Computed values

compound; system; functional; remark; result
antiparallel bilayer of GaSe-type AlSe on GaSe in AbbA AccA stacking; stacking notation starts at the bottom, capitals mark anions, common in-plane lattice imposed on the layers; optB86b-vdW; not checked against measurements; ΔV (top vacuum − bottom vacuum) 14.8 mV
a bilayer of PtSSe (Se-Pt-S from the bottom) on GaS in AbbA AbC stacking; sites lettered from the bottom, anions in capitals, strained to a common lattice; HSE06-D3(BJ) on r²SCAN+rVV10 geometries; not checked against measurements; ΔV (top vacuum − bottom vacuum) -815.1 mV
a bilayer of GaSe-type Ga2SeTe (Se-Ga-Ga-Te from the bottom) on SnSe2 in AbC AccA stacking; sites lettered from the bottom, anions in capitals, strained to a common lattice; rev-vdW-DF2; "not checked against measurements; rough, as the gap is nearly or fully closed"; "ΔV (top vacuum − bottom vacuum) 501.2 mV; interlayer shear mode frequency in the rigid-layer approximation 13.9 cm^-1; interlayer breathing mode frequency in the rigid-layer approximation 25.5 cm^-1"
PtSSe/PtSe₂ van der Waals bilayer in AbC BcA stacking, upper PtSSe layer with S facing PtSe₂, Se facing vacuum and Pt in between; stacking notation starts at the bottom, capitals mark anions, common in-plane lattice imposed on the layers; optB86b-vdW; not checked against measurements; "ΔV (top vacuum − bottom vacuum) 499.2 mV; interlayer shear mode frequency in the rigid-layer approximation 11.8 cm^-1; interlayer breathing mode frequency in the rigid-layer approximation 28.0 cm^-1"